Calculated properties

[transition-state theory on r2SCAN+rVV10] methylated amorphous SiO2 with 2.8 Si-CH3/nm² and 1.4 OH/nm² (model of SiOCH), reaction C2F3O2* + H2 → CF3COOH + H* at a full inhibitor layer of CF3COOH (bound by CF3COOH + OH* → C2O2F3* + H2O; 0.7 per nm²), 1.45 nm² cell, gas at 10 Pa (remark: this method missed its lab check on layers' densities and losses; one patch of a glass that a learned potential made; the slab may have a lower form): log10(net TOF / s⁻¹) at 150 °C, without competing reactions = -19.4, log10(net TOF / s⁻¹) at 250 °C, without competing reactions = -15.3, log10(net TOF / s⁻¹) at 350 °C, without competing reactions = -12.5, log10(net TOF / s⁻¹) at 450 °C, without competing reactions = -10.5
[transition-state theory on rev-vdW-DF2//r2SCAN+rVV10] a-HfO2 with an OH site density of 6.7 sites/nm², reaction O-H* + SiMe3(OMe) → O-SiMe3* + MeOH (SiMe3(OMe) = methoxytrimethylsilane), 1.19 nm² cell, gas at 10 Pa (remark: this method missed its lab check on sticking probabilities; one patch of a glass that a learned potential made): log10(net TOF / s⁻¹) at 150 °C, without competing reactions = -3.9, log10(net TOF / s⁻¹) at 250 °C, without competing reactions = -3.7, log10(net TOF / s⁻¹) at 350 °C, without competing reactions = -3.6, log10(net TOF / s⁻¹) at 450 °C, without competing reactions = -3.5
[transition-state theory on HSE06-D3(BJ)//r2SCAN+rVV10] amorphous Si3N4 with surface densities of 4.3 NH2 and 4.3 NH per nm², reaction tBuCOOH → O2CtBu* + H* (by O-H scission, opening one of the surface's Si-N bonds; tBuCOOH = pivalic acid), 1.16 nm² cell, gas at 10 Pa (remark: r2SCAN+rVV10 missed its lab check on sticking probabilities; its edge-sharing tetrahedra may be unusually reactive; one patch of a glass that a learned potential made; the product can fall back, so it assumes a further step that takes 1 s; the slab has a lower form): log10(net TOF / s⁻¹) at 150 °C, without competing reactions = 1.2, log10(net TOF / s⁻¹) at 250 °C, without competing reactions = -1.6, log10(net TOF / s⁻¹) at 350 °C, without competing reactions = -3.5, log10(net TOF / s⁻¹) at 450 °C, without competing reactions = -4.9
[transition-state theory on r2SCAN+rVV10] clean Ru(0001), reaction Ru(chd)(CO)3 → Ru(chd)(CO)2* + CO* (Ru(chd)(CO)3 = tricarbonyl(1,3-cyclohexadiene)ruthenium) at a full inhibitor layer of 3-hexyne (bound by hexyne → C6H9* + ½ H2; 3.2 per nm²), 1.57 nm² cell, gas at 10 Pa (remark: not checked against measurements; a higher saddle may lie on the way; from a constrained structure, not a true saddle; with estimated vibrations): log10(net TOF / s⁻¹) at 150 °C, without competing reactions = -15.3, log10(net TOF / s⁻¹) at 250 °C, without competing reactions = -13.2, log10(net TOF / s⁻¹) at 350 °C, without competing reactions = -12.0
[transition-state theory on rev-vdW-DF2//r2SCAN+rVV10] amorphous Al2O3 with 7.2 OH per nm², reaction O-H* + SiMe3(OMe) → O-SiMe3* + MeOH (SiMe3(OMe) = methoxytrimethylsilane), 1.11 nm² cell, gas at 10 Pa (remark: this method missed its lab check on sticking probabilities; crowded by its periodic images; one patch of a glass that a learned potential made; the slab has a lower form): log10(net TOF / s⁻¹) at 150 °C, without competing reactions = -7.0, log10(net TOF / s⁻¹) at 250 °C, without competing reactions = -6.1, log10(net TOF / s⁻¹) at 350 °C, without competing reactions = -5.4, log10(net TOF / s⁻¹) at 450 °C, without competing reactions = -4.9
[transition-state theory on r2SCAN+rVV10] clean W(110), reaction HfCp(NMe2)3 → Hf(C5H5)(NMe2)2* + NMe2* (HfCp(NMe2)3 = (cyclopentadienyl)tris(dimethylamido)hafnium) at a full inhibitor layer of butylphosphonic acid (bound by BuPO3H2 → PC4H10O3* + ½ H2; 5.4 per nm²), 1.48 nm² cell, gas at 10 Pa (remark: not checked against measurements; a surface atom is drawn up, over an unknown barrier; from a constrained structure, not a true saddle; the final products' energy is unknown; with estimated vibrations): log10(net TOF / s⁻¹) at 150 °C, without competing reactions = -120.4, log10(net TOF / s⁻¹) at 250 °C, without competing reactions = -98.8, log10(net TOF / s⁻¹) at 350 °C, without competing reactions = -84.0
[transition-state theory on r2SCAN+rVV10] bare TiN(100) surface, reaction MoOF4 → MoOF3* + F* at a full inhibitor layer of acetic acid (bound by AcOH → C2H3O2* + ½ H2; 5.6 per nm²), less one molecule per cell,, 1.78 nm² cell, gas at 10 Pa (remark: not checked against measurements; the product can fall back, so it assumes a further step that takes 1 s; with estimated vibrations): log10(net TOF / s⁻¹) at 250 °C, without competing reactions = -4.3, log10(net TOF / s⁻¹) at 400 °C, without competing reactions = -3.3, log10(net TOF / s⁻¹) at 550 °C, without competing reactions = -2.6